Calculated properties

Compound, Symmetry, System, Functional, Remark, Work function [eV]
CMo2Si, P-6m2, "(11-20) surface plane, d_slab = 8.9 Å", MS-B86bl, -, 4.05
BaBi3, Pm-3m, "(111) surface plane, d_slab = 11.7 Å", HISS, -, 3.25
VS, Pnma, "(110) surface, 8.3 Å film", TM, -, 4.33
CoSe2 (cobalt diselenide), C2/m, "(100) surface plane, d_slab = 8.8 Å", HSE03, -, 5.34
AgAu2Mg4Rh, R-3m, "(11-20) surface plane, d_slab = 9.1 Å", hybrid DFT (HSE06), -, 4.04
Al2GaLaPd, Imm2, "(010) surface plane, d_slab = 8.7 Å", BEEF-vdW, -, 4.08
Lu2Pt, Pnma, "(010) surface plane, d_slab = 9.2 Å", rMS-RPBEl, -, 3.08
Fe5Al4Si, P4/mmm, "(110) surface, 4.0 Å film", DFT (r2SCAN), doubtful, 4.41